According to r2SCAN meta-GGA, TaTi₂W₃ (P3m1) ((0001) biaxial strain, ε = -0.8%) has a lattice strain perpendicular to the (0001) planes of 0.828 %.
At the SevenNet-0 (machine-learned potential) level, O₇P₂Si (P6₃/m) ((0001) biaxial strain, ε = +1.5%) shows a min. optical phonon freq. at Γ (imag. as negative) of 86.43 cm^-1.
At the GGA-PBEsol level, GaBP2 (R3m) shows a compression modulus of 111 GPa.
At the GGA-PBE level, Cd5HgS3Se3 (Cm) (+1% biaxial strain in the (001) plane) shows a V/N of 28.7 Å3/atom.